Computed values

[OFR2] LiCu3 in Pm-3m, cubic (remark: doubtful: the k-mesh, or the interpolation on it, may be too coarse): DOS near E_F (about ±0.2 eV) = 0.342 states/eV per atom, ⟨v_F⟩ = 7.449 10⁵ m/s
[LDA] AlB2-type NbB2 in P6/mmm, hexagonal, +2.4% biaxial strain in the (10-10) plane: DOS near E_F (about ±0.2 eV) = 0.356 states/eV per atom, ⟨v_F⟩ = 7.939 10⁵ m/s, E_strain = 21.01 meV per atom, average in-plane stress (σ_xx + σ_yy)/2 (tensile > 0) = 14.95 GPa
[r2SCAN] V5MnCo4 in P4/mmm, tetragonal (remark: doubtful): DOS near E_F (about ±0.2 eV) = 0.563 states/eV per atom, spin polarisation in the vicinity of the Fermi level = 65.70 %, maximum site-projected spin moment = 1.523 μB
[PBEsol] TaMoSi2C4 in P3m1, at 6 GPa: DOS near E_F (about ±0.2 eV) = 0.382 states/eV per atom
[HSE06] MgZnLa2Al2 in Immm, orthorhombic: DOS near E_F (about ±0.2 eV) = 0.742 states/eV per atom, polycrystalline shear modulus in the Voigt-Reuss-Hill approximation = 32.59 GPa, Hill-averaged Young's modulus = 79.51 GPa, Poisson's ratio (Voigt–Reuss–Hill average) = 0.220, longitudinal acoustic velocity (polycrystalline average) = 4.446 km s⁻¹, v_t (polycrystal) = 2.664 km s⁻¹
[r2SCAN] ScCu2GeP in I4mm, tetragonal: DOS near E_F (about ±0.2 eV) = 0.462 states/eV per atom
[HSE06] WRu2Zn in Fm-3m: DOS near E_F (about ±0.2 eV) = 0.063 states/eV per atom, polycrystalline shear modulus in the Voigt-Reuss-Hill approximation = 142.2 GPa, Hill-averaged Young's modulus = 366.7 GPa, c11 = 456.2 GPa, c12 = 206.9 GPa, c44 = 155.3 GPa
[LAK] LaIrAs in I41md (remark: doubtful: the average over energy may be far from the value at the Fermi level itself, and can even change the other way): DOS near E_F (about ±0.2 eV) = 0.520 states/eV per atom
[HSE03] Fe2CoGe in P4/mmm, tetragonal: DOS near E_F (about ±0.2 eV) = 0.287 states/eV per atom, spin polarisation in the vicinity of the Fermi level = -15.58 %, maximum site-projected spin moment = 3.209 μB
[LDA] ordered NiGe0.5Si0.5 in P21, monoclinic: DOS near E_F (about ±0.2 eV) = 0.380 states/eV per atom
[optB86b-vdW] Cu3Au-type PtNi3: DOS near E_F (about ±0.2 eV) = 1.642 states/eV per atom, ⟨v_F⟩ = 2.520 10⁵ m/s, spin polarisation in the vicinity of the Fermi level = -59.01 %, maximum site-projected spin moment = 0.659 μB
[PBEsol] Sc2RuNi in P4/mmm: DOS near E_F (about ±0.2 eV) = 0.363 states/eV per atom, ⟨v_F⟩ = 4.248 10⁵ m/s, polycrystalline shear modulus in the Voigt-Reuss-Hill approximation = 64.92 GPa, Hill-averaged Young's modulus = 168.2 GPa, c11 = 252.4 GPa, c12 = 81.75 GPa
[rSCAN] PbO2 in Fm-3m, cubic: DOS near E_F (about ±0.2 eV) = 0.241 states/eV per atom, ⟨v_F⟩ = 2.115 10⁵ m/s
[r²SCAN+rVV10] TiMo4In in F-43m, cubic, on the lattice of TiFe4In: DOS near E_F (about ±0.2 eV) = 0.666 states/eV per atom
[LDA (VWN)] RuCu7 in Fm-3m: DOS near E_F (about ±0.2 eV) = 0.678 states/eV per atom
[PBEsol] BaLaTi2N5 in P4/mmm, on the lattice of BaLaTi2O5: DOS near E_F (about ±0.2 eV) = 0.597 states/eV per atom, polycrystalline shear modulus in the Voigt-Reuss-Hill approximation = 84.02 GPa, Hill-averaged Young's modulus = 219.8 GPa, c11 = 324.9 GPa, c12 = 150.8 GPa, c13 = 130.9 GPa